the reaction MoCp(CO)2(NO)(g) + 4 HCOOH(g) → Mo(s) + 11 CO(g) + 13/2 H2(g) + 1/2 N2(g) | CCSD(T) with measured sublimation enthalpies | ΔH_rxn(298 K) 5.04 eV
reaction Ru(cymene)(chd)(g) + 5 HCHO(g) → Ru(s) + 8 C2H2(g) + 5 CO(g) + 8 H2(g), chd: 1,3-cyclohexadiene, cymene: p-cymene | ωB97M-V with measured sublimation enthalpies (remark: this method missed its lab check) | ΔH_rxn(298 K) 18.05 eV